First-principles data

We ran r²SCAN+rVV10 on C$_4$H$_8$Cl$_2$CoO$_2$ (space group C2/c, no. 15) and found that its electric field gradient (EFG) V$_{zz}$ at cobalt nuclei is 8.96 ×10²¹ V/m², its Co-site field-gradient asymmetry parameter is 0.82, its magnitude of C$_Q$(Co) is 90.9 MHz, its highest pure quadrupole resonance frequency of cobalt is 18.1 MHz, its electric field gradient (EFG) V$_{zz}$ at oxygen nuclei is -19.1 ×10²¹ V/m² and its O-site field-gradient asymmetry parameter is 0.65.

When LaSc$_5$Ru$_4$ (space group P4/mmm, no. 123) is calculated with r²SCAN, the electric field gradient (EFG) V$_{zz}$ at lanthanum nuclei is -18.9 ×10²¹ V/m², the La-site field-gradient asymmetry parameter is 0.00, the magnitude of C$_Q$(La) is 94.3 MHz and the highest pure quadrupole resonance frequency of lanthanum is 20.2 MHz.

We ran r²SCAN+U on BaFeP$_2$O$_7$ (space group P2$_1$/c, no. 14) and found that its electric field gradient (EFG) V$_{zz}$ at barium nuclei is -8.30 ×10²¹ V/m², its Ba-site field-gradient asymmetry parameter is 0.73, its magnitude of C$_Q$(Ba) is 47.4 MHz, its highest pure quadrupole resonance frequency of barium is 25.7 MHz, its electric field gradient (EFG) V$_{zz}$ at iron nuclei is 12.0 ×10²¹ V/m² and its Fe-site field-gradient asymmetry parameter is 0.81.

We ran r²SCAN on NaSrPt$_6$B$_2$ (space group P6/mmm, no. 191) and found that its electric field gradient (EFG) V$_{zz}$ at sodium nuclei is 2.94 ×10²¹ V/m², its Na-site field-gradient asymmetry parameter is 0.00, its magnitude of C$_Q$(Na) is 7.39 MHz, its highest pure quadrupole resonance frequency of sodium is 3.69 MHz, its electric field gradient (EFG) V$_{zz}$ at strontium nuclei is 12.1 ×10²¹ V/m² and its Sr-site field-gradient asymmetry parameter is 0.00.

We ran r²SCAN on CuScSe$_2$ (space group Pnma, no. 62) and found that its electric field gradient (EFG) V$_{zz}$ at copper nuclei is -2.48 ×10²¹ V/m², its Cu-site field-gradient asymmetry parameter is 0.32, its magnitude of C$_Q$(Cu) is 13.2 MHz, its highest pure quadrupole resonance frequency of copper is 6.69 MHz, its electric field gradient (EFG) V$_{zz}$ at scandium nuclei is 0.39 ×10²¹ V/m² and its Sc-site field-gradient asymmetry parameter is 0.48.

We ran r²SCAN on Mg$_2$TiIn$_4$ (space group I4/mmm, no. 139) and found that its electric field gradient (EFG) V$_{zz}$ at magnesium nuclei is -1.37 ×10²¹ V/m², its Mg-site field-gradient asymmetry parameter is 0.32, its magnitude of C$_Q$(Mg) is 6.62 MHz, its highest pure quadrupole resonance frequency of magnesium is 1.95 MHz, its electric field gradient (EFG) V$_{zz}$ at titanium nuclei is 0.39 ×10²¹ V/m² and its Ti-site field-gradient asymmetry parameter is 0.00.

We ran r²SCAN on Cu8Ga (space group I4/mmm) and found that its electric field gradient (EFG) V$_{zz}$ at gallium nuclei is 0.48 ×10²¹ V/m², its Ga-site field-gradient asymmetry parameter is 0.00, its magnitude of C$_Q$(Ga) is 1.96 MHz and its highest pure quadrupole resonance frequency of gallium is 0.982 MHz.

When CsTlTiF$_6$ (space group P312, no. 149) is calculated with r²SCAN, the electric field gradient (EFG) V$_{zz}$ at titanium nuclei is 0.57 ×10²¹ V/m², the Ti-site field-gradient asymmetry parameter is 0.00, the magnitude of C$_Q$(Ti) is 3.42 MHz, the highest pure quadrupole resonance frequency of titanium is 0.732 MHz, the electric field gradient (EFG) V$_{zz}$ at fluorine nuclei is 4.35 ×10²¹ V/m² and the F-site field-gradient asymmetry parameter is 0.39.

When KLiZrTe$_3$ (space group P2$_1$/m, no. 11) is calculated with r²SCAN+rVV10, the electric field gradient (EFG) V$_{zz}$ at potassium nuclei is -0.40 ×10²¹ V/m², the K-site field-gradient asymmetry parameter is 0.84, the magnitude of C$_Q$(K) is 0.587 MHz, the highest pure quadrupole resonance frequency of potassium is 0.326 MHz, the electric field gradient (EFG) V$_{zz}$ at lithium nuclei is 0.02 ×10²¹ V/m² and the Li-site field-gradient asymmetry parameter is 0.22.

When C$_{11}$H$_{12}$CoN$_2$O$_4$ (space group P-1, no. 2) is calculated with r²SCAN+rVV10, the electric field gradient (EFG) V$_{zz}$ at cobalt nuclei is -5.63 ×10²¹ V/m², the Co-site field-gradient asymmetry parameter is 0.98, the magnitude of C$_Q$(Co) is 57.1 MHz and the highest pure quadrupole resonance frequency of cobalt is 11.0 MHz.

When Au$_2$AgGa (space group P4/mmm, no. 123) is calculated with r²SCAN, the electric field gradient (EFG) V$_{zz}$ at silver nuclei is -2.63 ×10²¹ V/m², the Ag-site field-gradient asymmetry parameter is 0.00, the electric field gradient (EFG) V$_{zz}$ at gallium nuclei is 1.50 ×10²¹ V/m², the Ga-site field-gradient asymmetry parameter is 0.00, the magnitude of C$_Q$(Ga) is 6.22 MHz and the highest pure quadrupole resonance frequency of gallium is 3.11 MHz.

We ran r²SCAN on LaYCr2C3 (space group Cm) and found that its electric field gradient (EFG) V$_{zz}$ at lanthanum nuclei is -18.4 ×10²¹ V/m², its La-site field-gradient asymmetry parameter is 0.07, its magnitude of C$_Q$(La) is 91.8 MHz, its highest pure quadrupole resonance frequency of lanthanum is 19.7 MHz, its electric field gradient (EFG) V$_{zz}$ at yttrium nuclei is 7.41 ×10²¹ V/m² and its Y-site field-gradient asymmetry parameter is 0.65.

When CaIn$_2$ZrO$_6$ (space group R3, no. 146) is calculated with r²SCAN, the electric field gradient (EFG) V$_{zz}$ at calcium nuclei is 2.40 ×10²¹ V/m², the Ca-site field-gradient asymmetry parameter is 0.00, the magnitude of C$_Q$(Ca) is 2.37 MHz, the highest pure quadrupole resonance frequency of calcium is 0.508 MHz, the electric field gradient (EFG) V$_{zz}$ at zirconium nuclei is 5.39 ×10²¹ V/m² and the Zr-site field-gradient asymmetry parameter is 0.00.

When La$_2$Ni$_4$AuSn$_3$ (space group P-4m2, no. 115) is calculated with r²SCAN, the electric field gradient (EFG) V$_{zz}$ at lanthanum nuclei is -2.28 ×10²¹ V/m², the La-site field-gradient asymmetry parameter is 0.32, the magnitude of C$_Q$(La) is 11.4 MHz and the highest pure quadrupole resonance frequency of lanthanum is 2.41 MHz.

We ran r²SCAN on RbKGa$_3$ (space group I4/mmm, no. 139) and found that its electric field gradient (EFG) V$_{zz}$ at rubidium nuclei is -0.45 ×10²¹ V/m², its Rb-site field-gradient asymmetry parameter is 0.00, its magnitude of C$_Q$(Rb) is 1.44 MHz, its highest pure quadrupole resonance frequency of rubidium is 0.721 MHz, its electric field gradient (EFG) V$_{zz}$ at potassium nuclei is 1.30 ×10²¹ V/m² and its K-site field-gradient asymmetry parameter is 0.00.

When Rb$_2$CuHgCl$_6$ (space group I4/mmm, no. 139) is calculated with r²SCAN+U+rVV10, the electric field gradient (EFG) V$_{zz}$ at rubidium nuclei is -0.30 ×10²¹ V/m², the Rb-site field-gradient asymmetry parameter is 0.00, the magnitude of C$_Q$(Rb) is 0.962 MHz, the highest pure quadrupole resonance frequency of rubidium is 0.481 MHz, the electric field gradient (EFG) V$_{zz}$ at copper nuclei is -10.9 ×10²¹ V/m² and the Cu-site field-gradient asymmetry parameter is 0.00.